Sn2Ta2O7 (tin tantalum oxide) (space group C2/m, no. 12), +2% equibiaxial strain in (001) by r2SCAN meta-GGA → a 8.308 Å, unit cell dimension b 7.026 Å, lattice parameter c 5.385 Å, crystal density 7.530 g/cm^3, mean nearest-neighbor separation 1.948 Å, d_min(Ta–first shell) 1.874 Å [measured: unstrained Sn2Ta2O7 (sukulaite, Fd-3m): density 8.33 g/cm³ (synthetic)]
Li2O (lithium oxide) (space group Pnma, no. 62), [001] axis strained uniaxially by +1.5% by mBJ (remark: doubtful) → harmonic average of the effective mass of holes over crystal directions 1.918 m₀
C14H24Si2 (space group C2/m), at 2 GPa by HISS → calculated band gap E_g 5.9 eV
NbW2S6 (niobium tungsten sulfide) (space group Cm, no. 8) by rev-vdW-DF2 → atomic volume 18 Å^3/atom
Rb4AuI2Cl (space group Imma) by HSE06 hybrid DFT → crystal density 3.703 g/cm^3, mean nearest-neighbor separation 3.525 Å, a 10.14 Å, unit cell dimension b 14.37 Å, lattice parameter c 10.19 Å
Ni5Al6 intermetallic (space group Immm, no. 71), +1% equibiaxial strain in (001) by r2SCAN meta-GGA → DOS near E_F (about ±0.4 eV) 0.389 states/eV per atom, strain energy per atom 2.471 meV atom⁻¹, average in-plane stress (σ_xx + σ_yy)/2 (tensile > 0) 3.156 GPa
Mn2Co3NiAu2N (space group Fmm2, no. 42), -2.25% equibiaxial strain in (001) by PBEsol+DMFT → maximum long-time d-shell magnetic moment in the paramagnetic phase 3.518 μ_B, largest equal-time local magnetic moment of any d shell 3.691 μ_B
Sc4FePd (space group P4/mmm), on the lattice of Sc4FeCo by BEEF-vdW → DOS near E_F (about ±0.2 eV) 0.927 states/eV per atom
Ta6MoW4Ru intermetallic (space group Imm2, no. 44) by BEEF-vdW → DOS near E_F (about ±0.4 eV) 0.589 states/eV per atom
Sn3SiO8 (space group C222, no. 21) by SG4 → atomic volume 12 Å^3/atom
HfTi2C (hafnium titanium carbide) (space group Cmmm, no. 65) by AM05 → atomic volume 15 Å^3/atom
CsKLaBiTe4 (space group P2/m, no. 10) by PET-OMat-S+D3(BJ) (machine-learned potential) → lowest zone-centre optic mode frequency (negative when imaginary) 28.63 cm⁻¹